Computed values

Q: What does GFN1-xTB (tight binding) give for fluorite-type cobalt disilicide (-2.25% biaxial strain in the (110) plane, other dimensions held)?
A: The energy difference ΔE with respect to the unstrained lattice is 17.53 meV atom⁻¹ and the mean biaxial stress (tension positive) is -9.971 GPa.